Sb2SeTe2 in No. 6, two-dimensional structure, 2 monolayers / PBE+D3(BJ) / average nearest-neighbor distance 2.938 Å / distance between the outermost atomic planes 17.16 Å / mean interlayer distance 9.857 Å
SrHfRu4Si4 in No. 12, (010)-oriented surface, t_film = 8.3 Å / GGA-PBEsol / average nearest-neighbor distance 2.463 Å / slab thickness d between the centres of the outermost atoms 6.933 Å / minimum interatomic distance 2.311 Å
ordered Sc0.5In0.5N, thin film exposing the (110) face, thickness ≈ 9 Å, indexed as {100} in the underlying cubic cell, Ga substituted for the outermost Sc / GGA-PBEsol / average nearest-neighbor distance 2.187 Å / distance between the outermost atomic planes 6.974 Å / nearest-neighbor distance between a substituted site and the rest of the film 2.025 Å
TlI (thallium iodide) in No. 63, two-dimensional structure, 3 monolayers / rev-vdW-DF2 / average nearest-neighbor distance 3.315 Å / distance between the outermost atomic planes 16.55 Å / mean interlayer distance 6.471 Å
Bi2Sb4Se6Te3 in No. 12, two-dimensional structure, 1 ML / PBE+D3(BJ) / average nearest-neighbor distance 2.870 Å / distance between the outermost atomic planes 7.330 Å / lattice parameter along the a axis 4.117 Å / lattice parameter b 21.44 Å
TiNb2N3 in No. 63, (010)-oriented surface, t_film = 22.9 Å / r²SCAN / average nearest-neighbor distance 2.157 Å / slab thickness d between the centres of the outermost atoms 21.69 Å / minimum interatomic distance 2.093 Å
CsKO in No. 216, (110)-oriented surface, t_film = 7.0 Å / DFT-LDA / average nearest-neighbor distance 2.678 Å / slab thickness d between the centres of the outermost atoms 4.970 Å / minimum interatomic distance 2.555 Å
PbI2 (lead iodide) in No. 136, (001)-oriented surface, t_film = 7.1 Å / GGA-PBEsol / average nearest-neighbor distance 3.097 Å / slab thickness d between the centres of the outermost atoms 4.593 Å / minimum interatomic distance 3.039 Å
Hf2ZrC3 in No. 71, (001)-oriented surface, t_film = 9.8 Å / GGA-PBEsol / average nearest-neighbor distance 2.224 Å / slab thickness d between the centres of the outermost atoms 8.064 Å / minimum interatomic distance 2.166 Å
orthorhombic-I hafnium oxide, (001)-oriented surface, t_film = 15.1 Å / GGA-PBEsol / average nearest-neighbor distance 2.047 Å / slab thickness d between the centres of the outermost atoms 14.30 Å / minimum interatomic distance 1.943 Å
Fe (iron) in No. 225, (111)-oriented surface, t_film = 9.8 Å / GGA-PBEsol (remark: doubtful) / average nearest-neighbor distance 2.351 Å / slab thickness d between the centres of the outermost atoms 7.732 Å / minimum interatomic distance 2.336 Å
ordered NiGe0.5Si0.5 in No. 11, (001)-oriented surface, t_film = 11.3 Å / r²SCAN / average nearest-neighbor distance 2.288 Å / slab thickness d between the centres of the outermost atoms 10.36 Å / minimum interatomic distance 2.244 Å
Mg4InSb in R-3m, (11-20) surface, 7.1 Å film / GGA-PBEsol / average nearest-neighbor distance 2.884 Å / slab thickness d between the centres of the outermost atoms 5.103 Å / minimum interatomic distance 2.827 Å
CoNiGeSi in No. 11, (001)-oriented surface, t_film = 17.5 Å / GGA-PBEsol / average nearest-neighbor distance 2.280 Å / slab thickness d between the centres of the outermost atoms 16.28 Å / minimum interatomic distance 2.260 Å
ScGe2SbSe5 in No. 156, two-dimensional structure, 1 ML / rev-vdW-DF2 / average nearest-neighbor distance 2.759 Å / distance between the outermost atomic planes 13.13 Å / lattice parameter along the a axis 3.966 Å
YScInN3 in No. 156, (11-20)-oriented surface, t_film = 8.4 Å / GGA-PBE / average nearest-neighbor distance 2.191 Å / slab thickness d between the centres of the outermost atoms 6.869 Å / minimum interatomic distance 2.049 Å
Si2CGe in No. 186, (10-10)-oriented surface, t_film = 8.8 Å / GGA-PBEsol / average nearest-neighbor distance 2.023 Å / slab thickness d between the centres of the outermost atoms 9.300 Å / minimum interatomic distance 1.822 Å
Cd3SSe2 in No. 164, (11-20)-oriented surface, t_film = 7.9 Å / GGA-PBEsol / average nearest-neighbor distance 2.568 Å / slab thickness d between the centres of the outermost atoms 6.810 Å / minimum interatomic distance 2.484 Å
AgInTe2 (silver indium telluride) in No. 160, (11-20)-oriented surface, t_film = 7.0 Å / GGA-PBE / average nearest-neighbor distance 2.759 Å / slab thickness d between the centres of the outermost atoms 5.325 Å / minimum interatomic distance 2.718 Å
KCaCO3F in No. 187, (11-20)-oriented surface, t_film = 10.3 Å / GGA-PBE / average nearest-neighbor distance 1.788 Å / slab thickness d between the centres of the outermost atoms 9.768 Å / minimum interatomic distance 1.273 Å
alpha-quartz germanium dioxide in No. 152, (0001)-oriented surface, t_film = 5.8 Å / GGA-PBE / average nearest-neighbor distance 1.712 Å / slab thickness d between the centres of the outermost atoms 5.104 Å / minimum interatomic distance 1.640 Å
ordered PbS0.4Se0.4Te0.2 in No. 107, (100)-oriented surface, t_film = 4.3 Å / GGA-PBEsol / average nearest-neighbor distance 2.801 Å / slab thickness d between the centres of the outermost atoms 3.385 Å / minimum interatomic distance 2.714 Å
HgZnS2 in P3m1, (11-20) surface, 4.0 Å film / GGA-PBE / average nearest-neighbor distance 2.326 Å / slab thickness d between the centres of the outermost atoms 2.567 Å / minimum interatomic distance 2.273 Å
Cd3SeTe2 in No. 44, (010)-oriented surface, t_film = 20.2 Å / r²SCAN / average nearest-neighbor distance 2.713 Å / slab thickness d between the centres of the outermost atoms 18.61 Å / minimum interatomic distance 2.616 Å
ordered Mg0.5Zn0.5O in No. 166, (11-20)-oriented surface, t_film = 9.1 Å / GGA-PBE / average nearest-neighbor distance 2.053 Å / slab thickness d between the centres of the outermost atoms 7.521 Å / minimum interatomic distance 1.999 Å
FeCoB2 in Pmn21, (100) surface, 7.5 Å film / GGA-PBE / average nearest-neighbor distance 1.931 Å / slab thickness d between the centres of the outermost atoms 5.891 Å / minimum interatomic distance 1.781 Å
In2AlP2Sb in No. 44, (010)-oriented surface, t_film = 8.5 Å / GGA-PBEsol / average nearest-neighbor distance 2.514 Å / slab thickness d between the centres of the outermost atoms 6.976 Å / minimum interatomic distance 2.404 Å
ordered PbZr0.5Ti0.5O3 in No. 38, (010)-oriented surface, t_film = 8.0 Å / GGA-PBEsol / average nearest-neighbor distance 2.014 Å / slab thickness d between the centres of the outermost atoms 7.724 Å / minimum interatomic distance 1.781 Å
WC-type chromium monocarbide in No. 187, (11-20)-oriented surface, t_film = 4.0 Å / GGA-PBEsol (remark: doubtful) / average nearest-neighbor distance 1.915 Å / slab thickness d between the centres of the outermost atoms 2.462 Å / minimum interatomic distance 1.876 Å
VNbS4 in No. 65, (100)-oriented surface, t_film = 8.2 Å / GGA-PBEsol / average nearest-neighbor distance 2.304 Å / slab thickness d between the centres of the outermost atoms 7.828 Å / minimum interatomic distance 2.213 Å
CrFeSb2 in No. 164, (10-10)-oriented surface, t_film = 13.6 Å / GGA-PBEsol / average nearest-neighbor distance 2.564 Å / slab thickness d between the centres of the outermost atoms 12.47 Å / minimum interatomic distance 2.530 Å
NbSSe in No. 156, two-dimensional structure, 1 ML / PBE+D3(BJ) / average nearest-neighbor distance 2.515 Å / distance between the outermost atomic planes 3.231 Å / lattice parameter along the a axis 3.386 Å